Computed values

We ran r2SCAN+rVV10 on the reaction O-H* + SiMe4 → O-SiMe3* + CH4 (first ligand exchange) on (101) surface of α-cristobalite SiO₂ with 4.9 Q³ silanols per nm² (1.63 nm² cell) (remark: charges from the smooth valence density) and found that its Bader charge of the reacting O atom at the transition state is -1.53 e, its Bader charge of the reacting H atom at the transition state is 0.18 e, its Bader charge of the reacting Si atom at the transition state is 2.74 e and its Bader charge of the reacting C atom at the transition state is -0.35 e.
When the etch step *Ge + *OH + HCl(g) → *Ge-Cl + H2O(g) (HCl turning OH into H2O; once the site has reacted with 1 HCl) on clean rutile-type GeO₂(110) (1.07 nm² cell) is calculated with r2SCAN+rVV10 (remark: sensitive to the slab's thickness; charges from the smooth valence density), the Bader charge of the reacting O atom at the transition state is -1.27 e, the Bader charge of the reacting Cl atom at the transition state is -0.47 e and the Bader charge of the reacting H atom at the transition state is 0.52 e.
We ran r2SCAN+rVV10 on the etch step *Ir + *OH + HF(g) → *Ir-F + H2O(g) (HF turning OH into H2O; once the site has reacted with 1 HF) on bare IrO2(110) (1.20 nm² cell) (remark: the saddle covers only part of the step) and found that its Bader charge of the reacting O atom at the transition state is -1.18 e, its Bader charge of the reacting F atom at the transition state is -0.66 e and its Bader charge of the reacting H atom at the transition state is 0.69 e.